First-principles data

GaAlS₃ (Cc), +0.5% [001] uniaxial strain
functional: hybrid DFT (HSE06)
calculated band gap: 3.3 eV